Simulation summary

Q: What does PBEsol+U give for a Zn dopant on a Na site (Zn_Na) (site 1 of 2) in Na2SrSnCl6 in R3, rhombohedral (site fraction 1/8)?
A: The calculated widest gap near the Fermi level is 2.275 eV and the calculated gap between filled and empty levels is 0.651 eV.

Q: What does HSE give for an As dopant on a Se site (As_Se) (site 1 of 2) in Zn5SSe2Te2 in Cm, monoclinic (site fraction 1/6)?
A: The calculated widest gap near the Fermi level is 1.853 eV and the calculated gap between filled and empty levels is 0.000 eV.

Task: estimate the DD-RSH-CAM result for Zn4S3Te in P-4m2, tetragonal.
Answer: calculated widest gap near the Fermi level 2.462 eV and calculated gap between filled and empty levels 2.462 eV

Q: What does DD-PBE0 give for Cu2TeBr6 in R-3?
A: The calculated widest gap near the Fermi level is 2.272 eV and the calculated gap between filled and empty levels is 2.272 eV.

Task: estimate the HSE result for a neutral Te vacancy defect (Vac_Te) (site 4 of 5) in MgHg3ZnTe5 in Cm, monoclinic (calculated in a cell of 30 atoms).
Answer: calculated widest gap near the Fermi level 0.698 eV and calculated gap between filled and empty levels 0.698 eV

Q: What does GGA-PBEsol give for a neutral Si vacancy (site 3 of 3) in a sheet of SiAs (36-atom cell)?
A: The calculated widest gap near the Fermi level is 0.854 eV and the calculated gap between filled and empty levels is 0.201 eV.

Q: What does DD-RSH-CAM give for ScAlN2 in Pmc21?
A: The calculated widest gap near the Fermi level is 3.471 eV and the calculated gap between filled and empty levels is 3.471 eV.

Task: estimate the HSE result for Mg2Pb2SnS5 in R3m.
Answer: calculated widest gap near the Fermi level 0.772 eV and calculated gap between filled and empty levels 0.772 eV